Simulation summary

When Ba6MoWO12 (R-3) (+2% (10-10) biaxial strain) is calculated with DFT-HSE06, the calculated smallest direct gap is 3.984 eV, the energy relative to the unstrained cell is 5.823 meV/atom and the mean in-plane stress, positive in tension is 2.458 GPa.